Simulation summary

O-vacancy complex with 2 N in place of 2 neighboring O, near the interface between amorphous Al2O3 and the amorphous InGa3Zn2O8 beneath it, 0.3 Å into the amorphous InGa3Zn2O8 from interface 1
functional: HSE06
remark: one site in one model; the defect moves or rebonds away from this site; includes a wider rearrangement of the stack; this method missed its lab check
ε(+4/+3) − E_VBM, a-InGa3Zn2O8: 1.89 eV

Ga vacancy containing extra H near the interface of amorphous HfO2 on amorphous InGa3Zn2O8, 3.0 Å into the amorphous InGa3Zn2O8 from interface 1
functional: r2SCAN
remark: one site in one model; a metastable level in HSE06; the glass itself may hold the carrier; the passivant doesn't stay bonded at the defect; includes a wider rearrangement of the stack; its depth differs with its charge; the same calculation in HSE06 missed its lab check
ε(+1/0) − E_VBM, a-InGa3Zn2O8: 1.30 eV